First-principles data

crystal	theory	ΔEf [eV per atom]
C15 PrPt2	DFT-r2SCAN	-1.12